DFT results

NiO2 (Fm-3m) by r²SCAN (remark: doubtful: it includes the strain energy of another functional's geometry) → total energy with respect to the P-3m1 structure 590.9 meV atom⁻¹
magnesium telluride (No. 225) by LDA (remark: doubtful: it includes the strain energy of another functional's geometry) → total energy with respect to the P-3m1 structure -107.0 meV atom⁻¹
Ti<sub>6</sub>In<sub>2</sub>O (No. 225) by SCAN (remark: doubtful: it includes the strain energy of another functional's geometry) → total energy with respect to the P-3m1 structure 17.37 meV atom⁻¹
MgIr<sub>2</sub>Sn<sub>2</sub> (No. 129) by r²SCAN+SOC (remark: doubtful: it includes the strain energy of another functional's geometry) → total energy with respect to the P-3m1 structure 208.3 meV atom⁻¹
tristrontium diarsenide (No. 167) by HSE06 (remark: doubtful: it includes the strain energy of another functional's geometry) → total energy with respect to the P-3m1 structure 5.48 meV atom⁻¹
Sc2CI2 (R-3m), started as R-3m by HSEsol (remark: doubtful: it includes the strain energy of another functional's geometry) → total energy with respect to the P-3m1 structure 0.45 meV atom⁻¹
Mg2Cu (P4/mmm) by HSE06 (remark: doubtful: it includes the strain energy of another functional's geometry) → total energy with respect to the P-3m1 structure -73.81 meV atom⁻¹
PdAuAl2 (P4/mmm) by WC (remark: doubtful: it includes the strain energy of another functional's geometry) → total energy with respect to the P-3m1 structure -89.40 meV atom⁻¹